DFT results

Formula & Symmetry & Method & Volume per atom [Å³ per atom] \\
\hline
SnSiGe3 & C2/m & PBEsol & 24 \\